formula; space group; case; functional; remark; result
MgRu2ZnGa2; P-3m1; -; LDA; -; density of states within about 0.2 eV of the Fermi level 0.445 states/eV per atom
PdPtAuCu2; Cm; -; vdW-DF3-opt1; -; density of states within about 0.2 eV of the Fermi level 0.433 states/eV per atom
Mn3Mo; Immm; -; revTPSS; doubtful; "density of states within about 0.2 eV of the Fermi level 1.068 states/eV per atom; mean Fermi velocity 2.250 10⁵ m/s; spin polarisation near the Fermi level -38.91 %; largest spin moment on one atom 2.964 μB"
Pd2ZnAl; P4/mmm; on the lattice of Pd2AuAl; MS-B86bl; -; "density of states within about 0.2 eV of the Fermi level 0.399 states/eV per atom; mean Fermi velocity 7.047 10⁵ m/s"
V3PtN; Pm-3m; -; vdW-DF3-opt2; -; density of states within about 0.2 eV of the Fermi level 0.911 states/eV per atom
Rh2Zr3Cd; Fmmm; -; PBEsol; -; "density of states within about 0.2 eV of the Fermi level 0.875 states/eV per atom; shear modulus (Hill average) 37.05 GPa; Young's modulus (Hill average) 101.2 GPa; Poisson's ratio (Hill average) 0.366; longitudinal speed of sound in a polycrystal 4.727 km/s; transverse speed of sound in a polycrystal 2.171 km/s"
TaW2Ge6; C222; -; LDA; -; density of states within about 0.2 eV of the Fermi level 0.369 states/eV per atom
TaRhCoZn; I-4m2; at 5 GPa; r2SCAN; -; "density of states within about 0.2 eV of the Fermi level 0.331 states/eV per atom; mean Fermi velocity 5.627 10⁵ m/s"
LaGeS; P4/nmm; -; PBEsol; -; "density of states within about 0.2 eV of the Fermi level 0.480 states/eV per atom; Drude plasma energy (mean over directions) 5.043 eV; Drude plasma energy (in the basal plane) 6.098 eV; Drude plasma energy (along c) 1.380 eV; resistivity times mean free path, ρλ (mean over directions) 15.77 10⁻¹⁶ Ω m²; resistivity times mean free path, ρλ (in the basal plane) 11.08 10⁻¹⁶ Ω m²"
L11 CuNi; -; -; TM; -; "density of states within about 0.2 eV of the Fermi level 0.892 states/eV per atom; mean Fermi velocity 3.384 10⁵ m/s; largest spin moment on one atom 0.061 μB"
LaAlGa2; P-3m1; -; r2SCAN; -; density of states within about 0.2 eV of the Fermi level 0.465 states/eV per atom
Si3Sn; I4/mmm; -; r2SCAN; -; "density of states within about 0.2 eV of the Fermi level 0.478 states/eV per atom; mean Fermi velocity 14.25 10⁵ m/s; Drude plasma energy (mean over directions) 14.16 eV; Drude plasma energy (in the basal plane) 14.70 eV; Drude plasma energy (along c) 13.00 eV; resistivity times mean free path, ρλ (mean over directions) 4.307 10⁻¹⁶ Ω m²"
VCrPt4; Pmmm; -1.5% uniaxial strain along [010]; PBEsol; -; "density of states within about 0.2 eV of the Fermi level 0.773 states/eV per atom; spin polarisation near the Fermi level 10.50 %; largest spin moment on one atom 1.044 μB; energy relative to the unstrained cell 2.330 meV/atom; uniaxial stress, positive in tension -3.465 GPa"
Ni2B; C2/m; -; r2SCAN; -; density of states within about 0.2 eV of the Fermi level 0.445 states/eV per atom
Ti2SiAsTe2; P-4m2; -; rVV10; -; "density of states within about 0.2 eV of the Fermi level 0.370 states/eV per atom; shear modulus (Hill average) 30.62 GPa; Young's modulus (Hill average) 76.19 GPa; elastic constant C11 150.1 GPa; elastic constant C12 43.39 GPa; elastic constant C13 21.53 GPa"
2H-TaS2; P63/mmc; +3% uniaxial strain along [11-20], other dimensions held; HSE06+D3(BJ); -; "density of states within about 0.2 eV of the Fermi level 0.614 states/eV per atom; energy relative to the unstrained cell 10.62 meV/atom; uniaxial stress, positive in tension 6.280 GPa"
CaMg2Ag2; I4/mmm; +2% biaxial strain in the (100) plane; PBEsol; -; density of states within about 0.2 eV of the Fermi level 0.500 states/eV per atom
SrHfP2; R-3m; -; PBEsol; -; "density of states within about 0.2 eV of the Fermi level 0.156 states/eV per atom; mean Fermi velocity 5.923 10⁵ m/s; shear modulus (Hill average) 53.83 GPa; Young's modulus (Hill average) 132.9 GPa; elastic constant C11 149.2 GPa; elastic constant C12 39.74 GPa"
V3C4; Immm; on the lattice of V3B4; AM05; -; density of states within about 0.2 eV of the Fermi level 0.515 states/eV per atom
SrPdAl3; I4mm; +1.12% shear strain between [001] and [110]; vdW-DF3-opt1; -; "density of states within about 0.2 eV of the Fermi level 0.459 states/eV per atom; energy relative to the unstrained cell 0.310 meV/atom; shear stress 0.436 GPa"
Zn2RuGa3; R-3m; -; HSE12; -; density of states within about 0.2 eV of the Fermi level 0.191 states/eV per atom
In5PSb4; R3m; +1.5% biaxial strain in the (0001) plane; LDA; -; density of states within about 0.2 eV of the Fermi level 0.064 states/eV per atom
Ag3BiS4; I-42m; -; LDA; -; density of states within about 0.2 eV of the Fermi level 0.536 states/eV per atom
MnFe2Si; Fm-3m; +1.5% uniaxial strain along [001]; r2SCAN; -; "density of states within about 0.2 eV of the Fermi level 0.776 states/eV per atom; mean Fermi velocity 1.613 10⁵ m/s; spin polarisation near the Fermi level 99.05 %; largest spin moment on one atom 2.799 μB; energy relative to the unstrained cell -1.423 meV/atom; uniaxial stress, positive in tension -0.659 GPa"
rock-salt VC; Fm-3m; -; GW (G₀W₀@PBE); -; "density of states within about 0.2 eV of the Fermi level 0.472 states/eV per atom; mean Fermi velocity 5.626 10⁵ m/s"
HfTiSe4; P2/m; -2% biaxial strain in the (100) plane; TM; -; density of states within about 0.2 eV of the Fermi level 0.186 states/eV per atom
FeSbS; Pmn21; -; WC; -; "density of states within about 0.2 eV of the Fermi level 0.645 states/eV per atom; spin polarisation near the Fermi level -56.95 %; largest spin moment on one atom 0.589 μB"
Sc3AlSi2; Immm; +3.38% shear strain between [100] and [010]; optPBE-vdW; -; "density of states within about 0.2 eV of the Fermi level 0.614 states/eV per atom; energy relative to the unstrained cell 6.550 meV/atom; shear stress 3.273 GPa"
SnTe; Pnma; at 2 GPa; r2SCAN+SOC; -; density of states within about 0.2 eV of the Fermi level 0.031 states/eV per atom
HfTaGa; Ima2; -; WC; -; density of states within about 0.2 eV of the Fermi level 0.413 states/eV per atom
Mn2FeNi; Pmm2; at 4 GPa; PBEsol; -; "density of states within about 0.2 eV of the Fermi level 1.135 states/eV per atom; mean Fermi velocity 2.230 10⁵ m/s"
Nb4InB2P; P-6m2; -; r2SCAN; -; density of states within about 0.2 eV of the Fermi level 0.230 states/eV per atom